First-principles data

[rev-vdW-DF2] the reaction MoH2Cp2* + H* → MoHCp2* + H2* on Mo(110) precovered with 4.6 H per nm², 1.75 nm² cell (remark: this method missed its lab check on clean surfaces' barriers; only an estimate, as no saddle converged): activation energy E_a (reference: reactants adsorbed separately) = 2.34 eV
[rev-vdW-DF2] elementary step CHCHCHCHCHO* + O* → CHCHCCHCHO* + OH* on Ru(0001) (remark: this method missed its lab check): activation energy E_a (reference: reactants adsorbed separately) = 1.46 eV